LDA run on rock-salt phase of CaO, stress-free, space group Fm-3m, pseudocubic axes a ≤ b ≤ c (remark: the same calculation in PBEsol on the r2SCAN+rVV10 structure missed its lab check) finished: electronic dielectric constant along a = 3.89, high-frequency relative permittivity ε∞ in the b direction = 3.89, clamped-ion dielectric constant in the c direction = 3.89
LDA run on anatase TiO2 with 1 Bi for Ti and 1 F for O in 8 formula units, lowest arrangement found, stress-free, space group Cm, the ideal anatase cell's axes a ≤ b (remark: the same calculation in PBEsol on the r2SCAN+rVV10 structure missed its lab check; functionals give different space groups) finished: electronic dielectric constant along a = 6.08, high-frequency relative permittivity ε∞ in the b direction = 6.73, clamped-ion dielectric constant in the c direction = 6.30
PBEsol run on perovskite SrTiO3 with 1 Zr for Ti in 4 formula units, (001) film at -2% biaxial strain, space group P4, pseudocubic axes a ≤ b (remark: the same calculation in PBEsol on the r2SCAN+rVV10 structure missed its lab check; for one orientation of the dopants) finished: electronic dielectric constant along a = 5.74, high-frequency relative permittivity ε∞ in the b direction = 5.74, clamped-ion dielectric constant in the c direction = 5.42
LDA run on Ruddlesden-Popper-type Sr₂TiO₄, (001) epilayer, biaxial strain -0.5%, SG I4/mmm, ideal R-P axes, a ≤ b (remark: the same calculation in PBEsol on the r2SCAN+rVV10 structure missed its lab check) finished: electronic dielectric constant along a = 5.16, high-frequency relative permittivity ε∞ in the b direction = 5.16, clamped-ion dielectric constant in the c direction = 4.84
LDA run on 8-formula-unit CaTiO₃ perovskite supercell with 1 Al substituted for Ti and 1 F for O, most favorable arrangement found, cell and ions relaxed, space group P1, referred to pseudo-cubic axes a ≤ b ≤ c (remark: the same calculation in PBEsol on the r2SCAN+rVV10 structure missed its lab check) finished: electronic dielectric constant along a = 5.78, high-frequency relative permittivity ε∞ in the b direction = 5.83, clamped-ion dielectric constant in the c direction = 5.71
PBEsol run on Ba-doped SrTiO₃ perovskite (3 Ba replacing Sr per 4 f.u.), lowest arrangement found, (001) film at +3% biaxial strain, space group Pmm2, pseudocubic axes a ≤ b (remark: the same calculation in PBEsol on the r2SCAN+rVV10 structure missed its lab check; for one orientation of the dopants) finished: electronic dielectric constant along a = 5.40, high-frequency relative permittivity ε∞ in the b direction = 5.40, clamped-ion dielectric constant in the c direction = 6.01
PBEsol run on perovskite BaTiO3 with 6 Hf for Ti in 8 formula units, one quasi-random cell, stress-free, space group P4mm, pseudocubic axes a ≤ b ≤ c (remark: the same calculation in PBEsol on the r2SCAN+rVV10 structure missed its lab check; its symmetry isn't settled) finished: electronic dielectric constant along a = 5.04, high-frequency relative permittivity ε∞ in the b direction = 5.04, clamped-ion dielectric constant in the c direction = 4.88
PBEsol run on MgO/BeO superlattice (rock salt, (001) orientation), 2/2 cation monolayers per period, no external stress, P4/nmm phase, a ≤ b in pseudocubic notation (remark: the same calculation in PBEsol on the r2SCAN+rVV10 structure missed its lab check; the rock-salt cell is probably only metastable; the structure is a saddle, not a minimum) finished: electronic dielectric constant along a = 3.55, high-frequency relative permittivity ε∞ in the b direction = 3.55, clamped-ion dielectric constant in the c direction = 3.37
PBEsol run on anatase TiO₂:N,F (1 N and 1 F at O sites, 16-formula-unit cell), lowest-energy ordering found, stress-free Pmm2 structure, ideal anatase setting with a ≤ b (remark: the same calculation in PBEsol on the r2SCAN+rVV10 structure missed its lab check) finished: electronic dielectric constant along a = 6.81, high-frequency relative permittivity ε∞ in the b direction = 6.78, clamped-ion dielectric constant in the c direction = 6.29
LDA run on P/N co-substituted rutile TiO₂ (2 Ti-site P and 2 O-site N per 8 f.u.), space group C2, lowest-energy configuration sampled, fully relaxed at zero pressure, a ≤ b in the parent rutile frame (remark: the same calculation in PBEsol on the r2SCAN+rVV10 structure missed its lab check; the rutile cell is partly reconstructed) finished: electronic dielectric constant along a = 5.96, high-frequency relative permittivity ε∞ in the b direction = 5.96, clamped-ion dielectric constant in the c direction = 7.63
PBEsol on r2SCAN+rVV10 geometries run on perovskite SrTiO₃ with 1 Sc and 1 Ta both substituting for Ti per 8 formula units, most favorable arrangement found, cell and ions relaxed, space group P1, referred to pseudo-cubic axes a ≤ b ≤ c (remark: this method missed its lab check; functionals give different space groups) finished: electronic dielectric constant along a = 5.77, high-frequency relative permittivity ε∞ in the b direction = 5.79, clamped-ion dielectric constant in the c direction = 5.59
PBEsol on r2SCAN+rVV10 geometries run on SrTiO₃ (perovskite), (111) epitaxial film at a biaxial misfit strain of 0%, R3c phase, pseudocubic axes chosen so that a ≤ b ≤ c (remark: this method missed its lab check; its symmetry isn't settled) finished: electronic dielectric constant along a = 6.27, high-frequency relative permittivity ε∞ in the b direction = 6.25, clamped-ion dielectric constant in the c direction = 6.25
PBEsol run on (In + V)-doped rutile TiO₂ (8-f.u. cell, Ti sites substituted with 1 In and 1 V), space group P1, lowest-energy configuration sampled, fully relaxed at zero pressure, a ≤ b in the parent rutile frame (remark: the same calculation in PBEsol on the r2SCAN+rVV10 structure missed its lab check) finished: electronic dielectric constant along a = 6.52, high-frequency relative permittivity ε∞ in the b direction = 6.45, clamped-ion dielectric constant in the c direction = 7.74
PBEsol run on anatase TiO₂:Nd,Ta (1 Nd and 1 Ta at Ti sites, 8-formula-unit cell), most favorable arrangement found, P1 symmetry, no external stress, a ≤ b in the ideal anatase frame (remark: the same calculation in PBEsol on the r2SCAN+rVV10 structure missed its lab check) finished: electronic dielectric constant along a = 6.07, high-frequency relative permittivity ε∞ in the b direction = 5.88, clamped-ion dielectric constant in the c direction = 5.43
LDA run on (100)-oriented TiO₂/GeO₂ superlattice in the rutile structure, fully relaxed P2/m cell, 3/1 cation-plane repeat, ideal rutile coordinate system (remark: the same calculation in PBEsol on the r2SCAN+rVV10 structure missed its lab check) finished: electronic dielectric constant along a = 6.32, high-frequency relative permittivity ε∞ in the b direction = 6.38, clamped-ion dielectric constant in the c direction = 7.83
LDA run on (Y + W)-doped rutile TiO₂ (8-f.u. cell, Ti sites substituted with 2 Y and 1 W), energetically preferred among the configurations studied, free of stress, space group No. 44 (Imm2), a ≤ b (ideal rutile host axes) (remark: the same calculation in PBEsol on the r2SCAN+rVV10 structure missed its lab check) finished: electronic dielectric constant along a = 5.49, high-frequency relative permittivity ε∞ in the b direction = 5.49, clamped-ion dielectric constant in the c direction = 6.09
LDA run on rutile TiO2 with 1 Ge for Ti in 8 formula units, (110) film at +2% biaxial strain, space group Cm, the ideal rutile cell's axes a ≤ b (remark: the same calculation in PBEsol on the r2SCAN+rVV10 structure missed its lab check; for one orientation of the dopants) finished: electronic dielectric constant along a = 6.79, high-frequency relative permittivity ε∞ in the b direction = 6.79, clamped-ion dielectric constant in the c direction = 8.10
LDA run on TiO₂ in the rutile structure with Ga on 2 of the Ti sites and H on 2 of the interstitial sites in 8 formula units, space group P1, lowest-energy configuration sampled, fully relaxed at zero pressure, a ≤ b in the parent rutile frame (remark: the same calculation in PBEsol on the r2SCAN+rVV10 structure missed its lab check) finished: electronic dielectric constant along a = 5.96, high-frequency relative permittivity ε∞ in the b direction = 6.02, clamped-ion dielectric constant in the c direction = 7.02
LDA run on rutile TiO₂ with 1 Ti replaced by Ca and 1 oxygen vacancy in a supercell of 12 formula units, lowest-energy configuration found, zero stress, space group Pm, axes of the ideal rutile cell with a ≤ b (remark: the same calculation in PBEsol on the r2SCAN+rVV10 structure missed its lab check; the rutile cell is partly reconstructed; the rutile cell can't hold a distortion that may lower it) finished: electronic dielectric constant along a = 6.52, high-frequency relative permittivity ε∞ in the b direction = 6.52, clamped-ion dielectric constant in the c direction = 7.55
PBEsol run on CaZrO₃ (perovskite), (001) epilayer with -2% biaxial strain, sp. gr. P21/m, pseudocubic a ≤ b (remark: the same calculation in PBEsol on the r2SCAN+rVV10 structure missed its lab check) finished: electronic dielectric constant along a = 4.72, high-frequency relative permittivity ε∞ in the b direction = 4.62, clamped-ion dielectric constant in the c direction = 4.74
PBEsol run on rutile TiO₂, (110) film at -0.5% biaxial strain, space group Imma, the ideal rutile cell's axes a ≤ b (remark: the same calculation in PBEsol on the r2SCAN+rVV10 structure missed its lab check; its symmetry isn't settled) finished: electronic dielectric constant along a = 7.25, high-frequency relative permittivity ε∞ in the b direction = 7.25, clamped-ion dielectric constant in the c direction = 8.75
PBEsol run on Si-doped BaTiO₃ perovskite (1 Si replacing Ti per 8 f.u.), stress-free, space group Cm, pseudocubic axes a ≤ b ≤ c (remark: the same calculation in PBEsol on the r2SCAN+rVV10 structure missed its lab check; functionals give different space groups) finished: electronic dielectric constant along a = 6.01, high-frequency relative permittivity ε∞ in the b direction = 6.01, clamped-ion dielectric constant in the c direction = 5.51
LDA run on rutile TiO₂ with 2 Ti replaced by Al and 1 oxygen vacancy in a supercell of 16 formula units, lowest-energy configuration found, (110) film epitaxially strained to MoO₂, space group P1, axes of the ideal rutile cell with a ≤ b (remark: the same calculation in PBEsol on the r2SCAN+rVV10 structure missed its lab check; the rutile cell can't hold a distortion that may lower it; for one orientation of the dopants) finished: electronic dielectric constant along a = 5.85, high-frequency relative permittivity ε∞ in the b direction = 5.85, clamped-ion dielectric constant in the c direction = 7.46
PBEsol run on Ruddlesden-Popper-type Sr₃Sn₂O₇, zero-stress Cmc2_1 structure, axes as in the ideal tetragonal RP cell, a ≤ b (remark: the same calculation in PBEsol on the r2SCAN+rVV10 structure missed its lab check) finished: electronic dielectric constant along a = 4.19, high-frequency relative permittivity ε∞ in the b direction = 4.19, clamped-ion dielectric constant in the c direction = 4.15